Calculated properties

## Si(111), with one H on each top Si atom, etch step (*Si)SiF3 + HCl(g) → *SiH + SiClF3(g) (HCl breaking the last Si-Si back bond), 1.15 nm² cell
r2SCAN+rVV10 results
remark: its k-points omit Γ, so the gap may be too wide
vacuum-referenced energy of the slab's lowest unoccupied state after reaction and desorption of any volatile product: -3.62 eV

## gas-phase reaction Li(NEtMe) → LiH + MeN=CHMe
CCSD(T)//PBE0-D3(BJ) results
remark: not checked against measurements
reaction enthalpy change, ΔH_rxn (298 K): 135.8 kJ/mol